Task: estimate the PBEsol result for Hf2N (space group P-3m1, No. 164).
Answer: formation energy per atom -1.33 eV per atom

Q: What does r2SCAN give for ilmenite MgIrO3?
A: The formation energy per atom is -1.64 eV per atom.

Q: What does r2SCAN give for MoO2F2 (space group P-3)?
A: The formation energy per atom is -2.41 eV per atom.
Experiment gives MoO2F2 (phase not stated) a formation enthalpy of -1200 kJ/mol (298 K).

Task: estimate the r2SCAN result for InN (space group Pa-3, No. 205).
Answer: formation energy per atom 0.14 eV per atom
Measurements on InN (P63mc) find a formation enthalpy of -4.8 kcal/mol (298 K).

Task: estimate the HSE06 result for KCaVO4 (space group P21/c, No. 14).
Answer: formation energy per atom -2.67 eV per atom

Q: What does r2SCAN give for Ba2AgSc2Ge2VO12 (space group I41/acd)?
A: The formation energy per atom is -2.65 eV per atom.

Task: estimate the r2SCAN result for Na2WMoO6 (space group Fm-3m, No. 225).
Answer: formation energy per atom -2.25 eV per atom

Q: What does r2SCAN give for Hf3Zr2C2 (space group P21/m, No. 11)?
A: The formation energy per atom is -0.65 eV per atom.